Computed values

MgZr3P [Pm-3m] | GGA-PBEsol | formation energy: -0.36 eV/atom